DFT results

Formula	Space group	Functional	Result	expt.
GdCoIr2B2	Cmmm	r2SCAN	density 13.74 g cm⁻³; E_hull (compound itself excluded from the hull) 44 meV per atom; crystal binding energy relative to isolated atoms 6.54 eV per atom; DOS at the Fermi level 0.22 per eV per atom	-
tetragonal double perovskite barium yttrium tantalate	-	r2SCAN	density 7.05 g cm⁻³; E_hull (compound itself excluded from the hull) -85 meV per atom; crystal binding energy relative to isolated atoms 6.80 eV per atom	-
ZnGaSbTe	Pmm2	r2SCAN+rVV10	density 5.64 g cm⁻³; E_hull (compound itself excluded from the hull) 18 meV per atom; crystal binding energy relative to isolated atoms 2.86 eV per atom	-
RaAl2Po2Te2	Cccm	r2SCAN+rVV10	density 5.95 g cm⁻³; E_hull (compound itself excluded from the hull) 5 meV per atom; crystal binding energy relative to isolated atoms 3.62 eV per atom	-
(SeS7)2(I2)	P-1	r2SCAN+D4	density 2.63 g cm⁻³; E_hull (compound itself excluded from the hull) 27 meV per atom	-
NaCu2F6	P41	r2SCAN	density 3.40 g cm⁻³; E_hull (compound itself excluded from the hull) 31 meV per atom; crystal binding energy relative to isolated atoms 3.59 eV per atom	-
manganese orthoborate	Cc	r2SCAN+U	density 3.83 g cm⁻³; E_hull (compound itself excluded from the hull) 21 meV per atom	Mn3(BO3)2 (jimboite, Pnnm): density 3.98 g/cm³ (measured specific gravity)
La2Mn2Co15	R-3m	r2SCAN	density 8.27 g cm⁻³; crystal binding energy relative to isolated atoms 4.51 eV per atom; DOS at the Fermi level 0.59 per eV per atom	-